First-principles data

InGaZnO$_{4}$ with an amorphous structure, Zn atom (neighbours O at 1.85, 1.86 and 2.04 Å; nearest metal Ga at 2.94 Å; 2.52 Å from the defect) at an O vacancy (charge +2; the missing O was bonded to 2 In, 1 Ga and 1 Zn; nearest metals Zn at 2.5 Å, In at 2.5 Å, Ga at 2.7 Å, In at 2.8 Å and Zn at 3.1 Å)
functional: r2SCAN ΔSCF
remark: not checked against measurements; a learned potential made the glass; without the cell's charged background, about 0.2 eV higher per unit of positive charge
E$_{B}$(Zn 2p) − ⟨E$_{B}$(Zn 2p, defect-free film)⟩: 0.57 eV

gaseous TiCpF⁺, doublet, cation of: (cyclopentadienyl)fluorotitanium
functional: ωB97X-D3(BJ)
energy of zero-point vibrations: 2.363 eV